Computed values

We ran HSE06 on V_Ga near the Al2O3/(110)-oriented In0.5Ga0.5As interface (5.0 Å into the In0.5Ga0.5As from interface 1, the upper (110) face of In0.5Ga0.5As against Al2O3, site bonded to 4 As) (remark: one site in one model; one charge is only metastable; the defect moves or rebonds away from this site; not converged with the cell's size; this method missed its lab check) and found that its (+1/0) charge transition level above the VBM of In0.5Ga0.5As is 0.70 eV, its conduction band minimum of In0.5Ga0.5As minus the (+1/0) charge transition level is -0.18 eV, its (+1/0) charge transition level above the a-Al2O3 VBM is 4.76 eV, its EC − Et (+1/0, a-Al2O3) is 0.68 eV, its (0/-1) charge transition level above the VBM of In0.5Ga0.5As is 0.65 eV and its conduction band minimum of In0.5Ga0.5As minus the (0/-1) charge transition level is -0.13 eV.